Computed values

Crystal	Space group	System	Theory	Remark	Result
gallium zinc oxide (amorphous, 5 Ga per 1 Zn)	-	Ga atom (bonded to 4 O at 1.84 to 1.87 Å) (the higher in coupling of 2 such), pristine, quenched model 2	r2SCAN meta-GGA	such values missed their lab check; a learned potential made the glass	quadrupole coupling C_Q of ⁷¹Ga 13.3 MHz; field-gradient asymmetry η 0.09
a-InGaZnO4	-	O atom (of a hydroxyl; neighbours Zn at 2.02 Å (which has 3 O), Zn at 2.14 Å (5 O), In at 2.37 Å (6 O); H at 0.966 Å; 0.97 Å from the defect) at interstitial H (charge -1; as a hydroxyl; nearest metals Zn at 2.5 Å, Ga at 2.7 Å, Zn at 2.7 Å, In at 2.8 Å and Zn at 2.8 Å)	HSE06 ΔSCF on r2SCAN geometries	a learned potential made the glass; metals trap two of the electrons, and in HSE06 such forms are almost never as stable as charge +1; includes a lasting rearrangement of the glass; without the cell's charged background, about 0.2 eV higher per unit of positive charge	core-level O 1s binding-energy shift (relative to its element's mean in the defect-free film) 0.99 eV
indium zinc oxide (amorphous, 1 In per 1 Zn)	-	In atom (bonded to 6 O at 2.11 to 2.28 Å), pristine, quenched model 3	LAK on r2SCAN geometries	such values missed their lab check, which had only other elements; a learned potential made the glass	quadrupole coupling C_Q of ¹¹⁵In 152 MHz
Mo	Im-3m	freestanding 1.12-nm-thick (110)-oriented thin film, slab of 5 atomic layers, ordered Cl adlayer (7.1 atoms/nm²) on the top surface	RPBE on rescaled r2SCAN geometries	-	density of states at the Fermi level (per atom of the conductor) 0.685 states/(eV atom)
clean (100) surface of TiN	-	bis(cyclopentadienyl)ruthenium adsorbed on a full inhibitor layer of bis(dimethylamino)dimethylsilane (bound by SiMe2(NMe2)2 → SiC4H12N* + C2H6N*; 1.1 per nm²), less one molecule per cell,, slab cell with a surface area of 1.78 nm²	optB88-vdW//r2SCAN+rVV10	not checked against measurements	molecular adsorption energy (negative if bound) -0.88 eV
In-doped wurtzite ZnO with In on 12.5% of cation sites and charge-compensating vacancies on 6.25% of cation sites	-	0 GPa, Zn39In6O48 quasirandom supercell, single configuration	r2SCAN+rVV10	-	mean Bader charge of Zn 1.29 e; mean Bader charge of In 1.87 e; mean Bader charge of O -1.28 e
NiSi(010) (clean surface, Pnma indexing, b = shortest axis)	-	Cl atom (in Cl2P; bonded to P, and to Ni of the surface) of reacted PCl3 (split into Cl2P (on Ni and Si) and Cl (on Si)), at a coverage of 0.89/nm²	r2SCAN ΔSCF on r2SCAN+rVV10 geometries	its lab check passed, but had no case like this; the thin slab distorts; the surface is metastable, as it has a lower form; other products may be lower	core-level Cl 2p3/2 binding energy (from the Fermi level, calibrated to one measured line) 199.41 eV
Si(111) surface with its remaining dangling bonds terminated by H	-	reaction CH3* + H* → CH4(g) (recombinative desorption) at two neighbouring top atoms (Ge-CH3 and Ge-H), lateral cell area of 1.15 nm²	rev-vdW-DF2//r2SCAN+rVV10	r2SCAN+rVV10 missed its lab check on barriers; a state with two lone dangling bonds may have a lower, spin-polarized form	activation barrier 2.34 eV; reverse barrier (from the adsorbed products) 1.32 eV
isolated Si⁰–Y⁰ atom pair	-	lowest state found, E(AB) − E(A) − E(B)	scalar-relativistic PBE0	not checked against measurements	interaction energy (1.8 Å apart) 2.212 eV; interaction energy (2 Å apart) -0.579 eV; interaction energy (2.2 Å apart) -1.694 eV
wurtzite GaN co-doped with Ca (12.5% of cation sites) and Sn (12.5% of cation sites)	-	0 GPa, Ga36Ca6Sn6N48 quasirandom supercell, single configuration	DFT (PBEsol)	not checked against measurements; the gap is narrow, which makes responses unsure	static permittivity perpendicular to c (at fixed strain) 11.58; static permittivity along c (at fixed strain) 12.95
gaseous C6H6	-	name: benzene	ωB97M-V//ωB97X-D3(BJ)	-	vertical ionization energy 9.31 eV; adiabatic ionization energy 9.08 eV
the gas-phase dissociative ionization e⁻ + tBu-dad → (CH3)2CNCHCHNC(CH3)3 + CH3⁺ + 2 e⁻	-	parent molecule: 1,4-di-tert-butyl-1,4-diazabutadiene	B2GP-PLYP-D3(BJ)//ωB97X-D3(BJ)	this method's mean absolute error is over its lab check's limit; spin-contaminated	thermochemical threshold energy at 0 K 12.65 eV
the reaction Ru(CH3)Cp(CO)2* + O* → Ru(CH3)Cp(CO)* + CO2* on Ru(0001)	-	-	harmonic transition-state theory on RPBE//rev-vdW-DF2	a lower path, on which other bonds change too, may exist	log10 of the forward rate constant in s⁻¹ (200 °C, per site at unit coverages) -6.6; log10 of the forward rate constant in s⁻¹ (300 °C, per site at unit coverages) -3.3; log10 of the forward rate constant in s⁻¹ (400 °C, per site at unit coverages) -0.9; log10 of the backward rate constant in s⁻¹ (300 °C, per site at unit coverages) 2.4
dissociation of adsorbed AlCl2 into adsorbed AlCl and Cl on W(110)	-	-	harmonic transition-state theory on rev-vdW-DF2	this method missed its lab check on barriers	log10 of the backward rate constant in s⁻¹ (300 °C, per site at unit coverages) 7.1
V_O in a-In-Ga-Zn-O (In:Ga:Zn = 1:4:1)	-	averaged over all O with 1 In and 3 Ga nearest neighbours	r2SCAN meta-GGA	a learned potential made the glass; not checked against measurements	energy relative to the average O site (charge +2) -0.23 eV
a 6-atom Cu cluster on bare θ-TaN(0001), ending in Ta	-	lowest form found, unreacted with the surface	r2SCAN+rVV10	this method missed its lab check; a larger cell may hold a lower, longer shape; the program warned about an electronic state; the slab's magnetism may be an artefact	binding energy per atom against isolated adatoms (positive if bound) 0.21 eV; energy to detach one atom as an isolated adatom 0.32 eV; energy per atom relative to the bulk metal -0.25 eV; binding energy per atom against free atoms (positive if bound) 4.39 eV; energy to split into adsorbed clusters of 4 and 2 atoms 0.58 eV; energy to split into adsorbed clusters of 3 and 3 atoms 0.57 eV
indium zinc oxide (amorphous, 1 In per 5 Zn)	-	O atom (bonded to 1 In and 3 Zn at 1.92 to 2.09 Å), pristine, quenched model 1	r2SCAN with semicore states	such values missed their lab check; a learned potential made the glass	quadrupole coupling C_Q of ¹⁷O 2.04 MHz
Mo2C	Pbcn	W migration by the vacancy mechanism, on Mo's site, paired with a vacancy of Mo, axes a < c < b	HSE06 on r2SCAN geometries	not checked against measurements; a hybrid on so coarse a k-mesh is unreliable in a metal; activation energies built on it missed their lab check	migration barrier (within the (010) plane) 2.76 eV; top of the highest hop in which the guest moves (above the lowest guest-vacancy pair) 2.76 eV
bare C54-TiSi2(001)	-	reaction RuCpEt(CO)2 → Ru(C5H5)Et(CO)* + CO* (RuCpEt(CO)2 = dicarbonyl(cyclopentadienyl)(ethyl)ruthenium), 1.57 nm² cell, gas at 10 Pa	transition-state theory on optB88-vdW//r2SCAN+rVV10	r2SCAN+rVV10 missed its lab check on sticking probabilities; a higher saddle may lie on the way; includes a rearrangement of the surface; other bonds change too; the adsorbed molecule has a nearly broken bond; the slab has a lower form	log10 of the rate constant of the reaction from the adsorbed state in s⁻¹ (250 °C) 11.6
HfSiO4	I4_1/amd	Hf vacancy (VHf), lowest formation energy configuration for each q	HSE06 hybrid DFT	a doubtful state; not checked against measurements	change in formation energy at a hydrostatic volume change of -1.5% (charge -4, Fermi level at the valence band top) 283 meV; change in formation energy at a hydrostatic volume change of +1.5% (charge -4, Fermi level at the valence band top) -332 meV; change in formation energy at -2% biaxial strain in the (001) plane (charge -4, Fermi level at the valence band top) 238 meV; change in formation energy at +2% biaxial strain in the (001) plane (charge -4, Fermi level at the valence band top) -544 meV; change in formation energy at -1% strain under uniaxial stress along [100] in the most favourable orientation (charge -4, Fermi level at the valence band top) 71 meV; change in formation energy at +1% strain under uniaxial stress along [100] in the most favourable orientation (charge -4, Fermi level at the valence band top) -115 meV
gaseous GeMe3(SiH3)	-	name: trimethyl(silyl)germane	binary-encounter-Bethe (BEB) theory on Hartree-Fock orbitals with an ωB97M-V threshold	not checked against measurements	peak total electron-impact ionization cross section 16.7 Å²; electron energy at the peak of the ionization cross section 66 eV
flat, adsorbate-free Si-terminated (201) surface of B20-CoSi	-	termination with the outermost layer 0.37 Å above the (Si) layer beneath it, primitive surface unit cell	PBEsol + Boltzmann transport	the same calculation in r2SCAN missed its lab check on pure metals; leaves out conduction by topological surface states; a lower electronic state was found but not used	diffuseness 1 - p of electron scattering (share of drift momentum lost, 0 if specular) 0.305; added resistivity times thickness per surface of a thick film (averaged over current directions) 55.94 μΩ cm nm; added resistivity times thickness per surface of a thick film (current along [010]) 31.50 μΩ cm nm; added resistivity times thickness per surface of a thick film (current along [10-2]) 79.92 μΩ cm nm; diffuseness 1 - p of electron scattering (share of drift momentum lost, 0 if specular) (before relaxation) 0.285; added resistivity times thickness per surface of a thick film (if it were fully diffuse) 183.22 μΩ cm nm
4H-SiC	-	Si-site Cu (CuSi), 4H polytype, charge -1, spin 1, on the hexagonal site of Si, about C3v symmetry, nucleus: Cu with 4 C at 2.00 to 2.03 Å, part of the defect and with the most spin	PBEsol on HSE06 geometries	not fully relaxed	net spin on the atom (in its Voronoi cell) 0.517 electrons
O-site F dopant in amorphous InGaZnO (In/Ga/Zn = 2/1/1)	-	parent site O, CN = 4: Zn 1.94 Å, In 2.12 Å, In 2.14 Å, In 2.19 Å, Fermi level: CBM, references: ½F2, ½O2	HSE06 hybrid DFT	a learned potential made the glass; not checked against measurements; one site in one model	formation energy (charge +1) -0.65 eV
amorphous Al2O3 with 7.2 OH per nm²	-	S atom (in F2S; bonded to 2 F, and to O of the surface) of reacted SF4 (split into F2OS (with O from the slab, with no bond to the surface), HF (with H from the slab, with no bond to the surface) and F (on Al)), coverage 0.90 per nm²	HSE06 ΔSCF on r2SCAN+rVV10 geometries	not checked against measurements; one small patch, and a learned potential made the glass; the surface is metastable, as it has a lower form; other products may be lower; less sure, as electrons probably drifted into a level that the hole pulls down	core-level S 2p3/2 binding-energy shift (relative to S bonded to 4 F in gaseous SF4) -3.26 eV
the gas-phase dissociative ionization e⁻ + LaH(vinyl)2 → La(vinyl)2⁺ + H + 2 e⁻	-	-	CCSD(T)//ωB97X-D3(BJ)	not checked against measurements	thermochemical threshold energy at 0 K 7.77 eV
gaseous Si(SiMe3)Cl2	-	name: dichloro(trimethylsilyl)silicon	CCSD(T)//ωB97X-D3(BJ)	not checked against measurements	vertical ionization energy 7.67 eV; vertical electron affinity 1.43 eV; adiabatic electron affinity 2.22 eV; anion vertical detachment energy 2.82 eV
bare Cu(111) slab	-	HfCl4 adsorbed on a full inhibitor layer of methanesulfonic acid (bound by MeSO3H → CH3SO3* + ½ H2; 5.4 per nm²), slab cell with a surface area of 1.48 nm²	rev-vdW-DF2//r2SCAN+rVV10	not checked against measurements; the reference layer relaxed to a lower form	molecular adsorption energy (negative if bound) -0.91 eV
α-cristobalite SiO2(101) with 4.9 NH2 per nm²	-	reaction N-H* + Hf(NEtMe)4 → N-Hf(NEtMe)3* + HNEtMe (first ligand exchange), 1.63 nm² cell	rev-vdW-DF2//r2SCAN+rVV10	r2SCAN+rVV10 missed its lab check on barriers; the surface is metastable, as it has a lower form	activation barrier (from the adsorbed state) 0.66 eV; transition-state energy (relative to the separated reactants) -0.18 eV; reverse barrier (from the adsorbed products) 0.51 eV; overall barrier (largest rise from any state to a later one, desorption included) 0.66 eV
loss of one I atom from adsorbed AlFI3 to the Al/Ir-terminated IrAl(110) surface, leaving AlFI2* and I*	-	-	harmonic transition-state theory on optB88-vdW//rev-vdW-DF2	the same calculation in rev-vdW-DF2 missed its lab check on barriers; a bond is so stretched that an adsorbate may be little more than its pieces; the saddle has no imaginary mode on a rigid slab; the barrier may be too low, as DFT didn't follow the whole path	log10 of the forward rate constant in s⁻¹ (200 °C) 12.0; log10 of the forward rate constant in s⁻¹ (300 °C) 12.1; log10 of the forward rate constant in s⁻¹ (400 °C) 12.1
BCl3 + HCOOH → BCl2OCHO + HCl (gas-phase protonolysis)	-	-	transition-state theory with Eckart tunneling on ωB97M-V//ωB97X-D3(BJ)	this method missed its lab check on rates; overstated, as the saddle lies below the reactants	log10 of the rate constant in cm³ molecule⁻¹ s⁻¹ (100 °C, high-pressure limit) -13.8; log10 of the rate constant in cm³ molecule⁻¹ s⁻¹ (200 °C, high-pressure limit) -13.9; log10 of the rate constant in cm³ molecule⁻¹ s⁻¹ (300 °C, high-pressure limit) -13.9; log10 of the rate constant in cm³ molecule⁻¹ s⁻¹ (400 °C, high-pressure limit) -13.9
C	Fd-3m	substitutional Se impurity (SeC)	DD-RSH-CAM	-	highest stable charge 2 e; lowest stable charge -1 e